Computed values

PBEsol predicts that monoclinic AuNaPbSe2 [P2/c, #13] has a cell volume per atom of 27 A^3/atom.
r2SCAN+rVV10 gives tetragonal Ir4NiRh4 [I4/mmm, #139] a cell volume per atom of 13 A^3/atom.
PBEsol gives Al5GaPAs2Sb3 [Cm] a cell volume per atom of 25 A^3/atom.
SevenNet-0+D3(BJ) (machine-learned potential) gives KNaLiAu3P2 [R3m] a cell volume per atom of 21 A^3/atom.
PBEsol predicts that tetragonal CdGeHgP4Si [I-4, #82] has a cell volume per atom of 22 A^3/atom.
r²SCAN predicts that monoclinic Au8Cu2Mn [C2/m, #12] has a cell volume per atom of 16 A^3/atom.
r²SCAN predicts that monoclinic Au5Ga2Ge2 [C2/m, #12] has a cell volume per atom of 20 A^3/atom.
PBEsol gives Ba3SrSi8 [P-3m1] a cell volume per atom of 24 A^3/atom.
r²SCAN predicts that rhombohedral CrFe3Ta2 [R-3m, #166] (remark: doubtful) has a cell volume per atom of 14 A^3/atom.
r²SCAN gives Ag2SiSe3 [Cm] a cell volume per atom of 25 A^3/atom.
r²SCAN predicts that hexagonal CoIrRu2 [P-6m2, #187] has a cell volume per atom of 13 A^3/atom.
SevenNet-l3i5 (machine-learned potential) gives rhombohedral BaO6SrTi2 [R3m, #160] a cell volume per atom of 13 A^3/atom.